First-principles data

According to r²SCAN+rVV10, cleavage on the (0001) plane of ZrS2 (P-3m1) (1T polytype, cut between atomic planes 2.97 Å apart, with S outermost on both sides) has a longitudinal elastic stiffness along the plane's normal of 37 GPa.